DFT results

- ZrB2 [P6/mmm], In migration by the vacancy mechanism, on Zr's site, paired with a vacancy of Zr: PBEsol on r2SCAN geometries (remark: not checked against measurements; may not be converged with the cell's size) Eb(solute–vacancy), with Eb > 0 for attraction 0.14 eV
- TiTaN2 [I41/amd], Ge migration by the vacancy mechanism, an ordered alloy, on N's site, paired with a vacancy of N: RPBE on r2SCAN geometries (remark: not checked against measurements) Eb(solute–vacancy), with Eb > 0 for attraction 0.46 eV